Computed values

Crystal; Space group; Theory; Formation enthalpy [eV per atom]
Mo2Ir5Pd; Amm2; r2SCAN meta-GGA; -0.25
FeNiRh; Imm2; r2SCAN meta-GGA; -0.07
MnAl2; I41/amd; r2SCAN meta-GGA; -0.24
Fr₂KBiF₆; Fm3̄m; r2SCAN meta-GGA; -2.83
ScPd₆In₈; R3̄; r2SCAN meta-GGA; -0.61
C11H13ClN2O2; P21; r²SCAN+rVV10; -0.29
tetragonal Ru₂Sn₃; -; r2SCAN meta-GGA; -0.15
SrMg₂Rh₂B; P4/mmm; r2SCAN meta-GGA; -0.42
BaNi₄P₂; R3̄m; r2SCAN meta-GGA; -0.61
K₂PmSmSe₄; P2/m; r²SCAN+rVV10; -2.05
AgCdRhCl₆; P3̄1c; r2SCAN meta-GGA; -0.98
KZnP₃O₉; R3; r2SCAN meta-GGA; -2.32